Q: What does B1WC give for tetragonal PbHgSe<sub>2</sub> in No. 122 (constrained to the CdHgSe<sub>2</sub> lattice)?
A: The calculated direct gap E<sub>g</sub>,dir is 1.795 eV.

Q: What does GW (G0W0 from HSE06) give for rhombohedral MgZnSe<sub>2</sub> in No. 160?
A: The calculated direct gap E<sub>g</sub>,dir is 3.373 eV.